Simulation summary

C$_9$H$_{14}$Br$_4$ (space group P$\bar{1}$) by r²SCAN+rVV10 → cell volume per atom 11.1 A^3/atom